* 4Hb-tantalum disulfide, N substituting for S (N_S) (site 1 of 2), sublattice concentration 1/24: r2SCAN+D3(BJ) substitution energy 0.69 eV
* Ti3NbRu4 (space group P4/mmm), (110) surface, 8.7 Å film: DFT (PBEsol) surface energy 2.68 J/m²